DFT results

compound  space group  method  remark  mixing energy relative to LaNb2Ru3 and LaTa2Ru3 in the P4/mmm structure [meV/atom]
ordered LaTa1.5Nb0.5Ru3  #107  BEEF-vdW  doubtful: the cell and its end members may not have kept one structure  -0.182